Computed values

AB-type thermal ALD of Rh on the Rh(111) surface (A = Rh(hfac)(CO)2, B = Al(CH3)3), doses: 10 Pa for 2 s then 100 Pa for 10 s, with 5 s purges, hfac: hexafluoroacetylacetonate | a mean-field microkinetic model on optB88-vdW//rev-vdW-DF2 (worse than guessing on published processes) (remark: this model missed its lab check; the model has no sink for the precursor's carbon, so any that stays limits growth; saturation is unsure, as dense layers rebuild the surface; no growth of Rh, with solid C favoured; that may be false, as this functional puts deposition too far uphill) | net GPC (Rh, 200 °C) 0.00 atoms/nm²